Calculated properties

[MACE-MPA-0+D3(BJ) (machine-learned potential)] In2SiGeO7 [No. 4] (remark: doubtful: the cell and its end members may not have kept one structure): excess enthalpy over a mechanical mixture of P21/c In2Si2O7 and P21/c In2Ge2O7 = 5.202 meV per atom